Task: estimate the PET-OMAD-S (machine-learned potential) result for Na4SnS4 in P-421c.
Answer: volume 23.5 Å³ per atom

Task: estimate the MACE-MPA-0 (machine-learned potential) result for NbTiCN in R3m.
Answer: volume 10.4 Å³ per atom